Computed values

When the etch step (*O)3Si(OH) + HF(g) + NH3(g) → (*O)2SiF(OH) + *OH + NH3(g) (HF breaking the Si-O back bond, with NH3 as the proton's relay) on amorphous SiO2 with an OH coverage of 4.1 nm⁻² (at a site where one Si atom starts bonded to O at 1.60, O at 1.63, O at 1.64, O at 1.64 Å, 1.45 nm² cell) is calculated with ωB97M-V//r2SCAN+rVV10 (remark: not checked against measurements; one patch of a glass that a learned potential made; one site of one small amorphous model; the surface is metastable, as it has a lower form), the E_coads of both molecules before reaction (negative if bound) is -1.63 eV, the energy change of reaction, separated reactants to products after desorption is -0.85 eV, the reaction energy from the separated reactants to the separated products, at the best site found is -1.64 eV and the reaction energy before product desorption, relative to the separated reactants is -1.50 eV. We ran rev-vdW-DF2//r2SCAN+rVV10 on the etch step (*Ge)2(*SiH)SiF + HF(g) + H2O(g) → (*Ge)(*SiH)SiF2 + *GeH + H2O(g) (HF breaking the Si-Ge back bond, with H2O as the proton's relay; Ge in place of two of the site's Si neighbours) on mono-H-terminated Si(100)-(2×1) (one H bonded to each dimer atom) (1.18 nm² cell) (remark: not checked against measurements) and found that its E_coads of both molecules before reaction (negative if bound) is -0.78 eV, its energy change of reaction, separated reactants to products after desorption is -0.63 eV, its reaction energy before product desorption, relative to the separated reactants is -0.92 eV and its ΔE_des of the gaseous product is 0.29 eV. When the etch step (*N)3SiF + HF(g) + NH3(g) → (*N)2SiF2 + *NH + NH3(g) (HF breaking the Si-N back bond, with NH3 as the proton's relay) on a-Si3N4 surface at coverages of 4.3 nm⁻² for NH2 and 4.3 nm⁻² for NH (at the Si that starts bonded to F at 1.60, N at 1.73, N at 1.76 and N at 1.78 Å, whose 1.73 Å bond breaks, 1.16 nm² cell) is calculated with RPBE//r2SCAN+rVV10 (remark: not checked against measurements; one patch of a glass that a learned potential made; one site of one small amorphous model; the surface is metastable, as it has a lower form), the E_coads (both molecules before reaction, negative when bound) is -0.70 eV and the reaction energy from separated reactants to separated products at the most favorable site found is -1.58 eV. When the etch step (*Ge)SiI3 + HF(g) + H2O(g) → *GeH + H2O(g) + SiI3F(g) (HF breaking the last Si-Ge back bond, with H2O as the proton's relay) on Ge(111), with one H on each top Ge atom (1.25 nm² cell) is calculated with HSE06-D3(BJ)//r2SCAN+rVV10 (remark: not checked against measurements), the E_coads (both molecules before reaction, negative when bound) is -0.79 eV, the ΣE(isolated products) − ΣE(isolated reactants) is -0.05 eV, the energy of the adsorbed products relative to the separated reactants is -0.81 eV and the energy change on desorption of both gaseous product molecules is 0.76 eV. We ran HSE06-D3(BJ)//r2SCAN+rVV10 with a ωB97M-V cluster correction on the etch step (*C)3SiH + H2O(g) + H2O(g) → (*C)3Si(OH) + H2(g) + H2O(g) (H2O replacing H, with a second H2O as the proton's relay) on 4H-SiC(0001) slab whose top-layer Si atoms are each capped with a single H (0.98 nm² cell) (remark: not checked against measurements; on the hexagonally stacked one of this polytype's two terraces) and found that its E_coads (both molecules before reaction, negative when bound) is -0.45 eV, its ΣE(isolated products) − ΣE(isolated reactants) is -0.90 eV, its energy of the adsorbed products relative to the separated reactants is -1.20 eV and its energy change on desorption of both gaseous product molecules is 0.31 eV. We ran r2SCAN+rVV10 on the etch step *Al + *NH2 + HF(g) + NH3(g) → *Al-F + NH3(g) + NH3(g) (HF turning NH2 into NH3, with NH3 as the proton's relay) on AlN(0001), with NH2 on three in four of the top Al atoms and NH3 on the rest (1.00 nm² cell) (remark: not checked against measurements; the polar slab has an unscreened field) and found that its E_coads (both molecules before reaction, negative when bound) is -1.15 eV, its ΣE(isolated products) − ΣE(isolated reactants) is -1.71 eV and its energy of the adsorbed products relative to the separated reactants is 0.18 eV. We ran RPBE//r2SCAN+rVV10 on the etch step (*Si)2Ge(OH)2 + H2O(g) + H2O(g) → (*Si)Ge(OH)3 + *SiH + H2O(g) (H2O breaking the Ge-Si back bond, with a second H2O as the proton's relay; once the site has reacted with 1 H2O) on (2×1)-reconstructed Si0.5Ge0.5(100) surface with each dimer atom terminated by one hydrogen atom (at the Ge that starts bonded to O at 1.79, O at 1.81, Si at 2.40 and Si at 2.41 Å, whose 2.40 Å bond breaks, 1.22 nm² cell) (remark: not checked against measurements; one random arrangement of the alloy) and found that its E_coads (both molecules before reaction, negative when bound) is -0.44 eV, its ΣE(isolated products) − ΣE(isolated reactants) is 0.55 eV, its reaction energy from separated reactants to separated products at the most favorable site found is 0.39 eV, its energy of the adsorbed products relative to the separated reactants is 0.40 eV and its desorption energy E_des of the volatile product is 0.15 eV. We ran r2SCAN+rVV10 on the etch step *YF2 + *O + HF(g) + H2O(g) → *YF2-F + *O-H + H2O(g) (HF splitting its H-F bond over YF2 and O, with H2O as the proton's relay) on fluorinated bixbyite Y2O3(111), with 3.1 bridging F per nm² (1.94 nm² cell) (remark: not checked against measurements) and found that its E_coads of both molecules before reaction (negative if bound) is -2.04 eV, its energy change of reaction, separated reactants to products after desorption is -1.67 eV, its reaction energy from the separated reactants to the separated products, at the best site found is -1.78 eV, its reaction energy before product desorption, relative to the separated reactants is -2.82 eV and its ΔE_des of the gaseous product is 1.15 eV. We ran RPBE//r2SCAN+rVV10 on the etch step *Hf + *OH + HCl(g) + H2O(g) → *Hf-Cl + H2O(g) + H2O(g) (HCl turning OH into H2O, with H2O as the proton's relay) on aminated monoclinic HfO2(001), with 3.8 bridging NH2 and 3.8 bridging OH per nm² (1.06 nm² cell) (remark: not checked against measurements; the surface is metastable, as it has a lower form) and found that its E_coads of both molecules before reaction (negative if bound) is 0.04 eV and its reaction energy from the separated reactants to the separated products, at the best site found is 0.76 eV. We ran r2SCAN+rVV10 on the etch step *InF4 + *O + HF(g) + HF(g) → *InF4-F + *O-H + HF(g) (HF splitting its H-F bond over InF4 and O, with a second HF as the proton's relay) on F-terminated bixbyite In2O3(111) (10.1 F nm⁻²) (1.78 nm² cell) (remark: not checked against measurements; other bonds change too; the surface has many forms, and lower ones may exist) and found that its E_coads of both molecules before reaction (negative if bound) is -2.22 eV.